amorphous InGaZnO4 of low density (5.24 g/cm³), O atom (bonded to 1 In and 2 Ga at 1.86 to 2.23 Å), defect-free, quenched sample 3
functional: r²SCAN with semicore states
remark: such values missed their lab check; a learned potential made the glass
¹⁷O C_Q: 5.75 MHz